Formula; System; Method; Remark; Result
free-standing (011) slab of monoclinic (P21/c) HfO₂ with 8 cation layers; per face and per 37 Å² cell: 1 O exchanged, each for 2 F; one-shot HSE06 on r2SCAN+rVV10 orbitals and geometries; "this method missed its lab check; the k-mesh can miss a band edge"; ionization energy (IE) from the bulk VBM to the mean vacuum level of the two faces 9.04 eV
a free-standing (010) film of 6 cation layers cut from monoclinic (P21/c) ZrO2; 1×2 cell, bare; HSE06 on r2SCAN+rVV10 geometries; "this method missed its lab check; the k-mesh can miss a band edge"; ionization energy (IE) from the bulk VBM to the mean vacuum level of the two faces 8.82 eV
a free-standing (100) film of 6 cation layers cut from polar orthorhombic (Pca21) Hf0.5Zr0.5O2; polar axis c, Hf and Zr in alternate planes, with 2 HF taken up on each face per 26 Å² cell; one-shot HSE06 on r2SCAN+rVV10 orbitals and geometries; "this method missed its lab check; sensitive to the arrangement of H; the k-mesh can miss a band edge"; "ionisation energy from the bulk band edge (polarisation's positive face) 8.25 eV; bulk-referenced ionization potential of the negatively polarized surface 8.43 eV"